Calculated properties

Formula; Symmetry; System; Method; Heat of solution of O on C's site [eV]; Heat of solution of O on C's site at saturation [eV]; Change of volume by one atom of O on C's site [Å³]
Hf2NbC3; No. 164; dilute O dopant; r²SCAN; -4.27; 0.45; -1.0
Nb2Mo4C5; No. 12; dilute O dopant; r²SCAN; -1.98; 1.67; 0.2
Ta4WC4; No. 62; dilute O dopant; r²SCAN; -2.57; 1.35; 1.6
BaSiC3; P6/mmm; dilute O solute; r²SCAN; 2.11; 7.42; 3.8